According to RPBE, Ca2ZnWO6 in #14 has a calculated electronic band gap of 3.09 eV. According to DFT (LDA), the TaWMo2(0 1 0) surface in #35 (4.6 Å film) (remark: doubtful: it includes the strain energy of another functional's geometry) has a surface energy γ of 3.28 J/m². At the DFT-PBE level, Cu on the Ni site (8-fold site) in IrCo2Ni3Al6 in #69 (1 in 6) (remark: doubtful) shows a net spin magnetization integrated over the cell of 1.56 μB and a largest on-site spin moment of 0.403 μB. At the DFT-PBE level, the (001) surface of ZnP2O6 in C2/c (9.5 Å film) shows a mean nearest-neighbor separation of 1.586 Å, a z_max − z_min of the slab's atomic positions of 9.759 Å and a minimum interatomic distance of 1.480 Å. At the DFT-PBE level, the In2AlAs2Sb(11-20) surface in #156 (8.6 Å film) (remark: doubtful: it includes the strain energy of another functional's geometry) shows a surface energy γ of 0.35 J/m². At the DFT-PBEsol level, the CsCl-type ScRu(1 1 0) surface (4.5 Å film) shows a work function of 3.62 eV. At the DFT (LDA) level, the (110) surface of SiO2 in C2221 (4.3 Å film) shows an ionization potential (IP) of 8.66 eV. Experiment gives SiO2 (amorphous) an ionisation energy of 9.4 eV. At the hybrid DFT (HSE06) level, a neutral missing Te atom (site 2 of 2) in Mo2SSeTe2 in #156 (24-atom cell) shows a calculated HOMO-LUMO energy gap ΔEHL of 0.000 eV.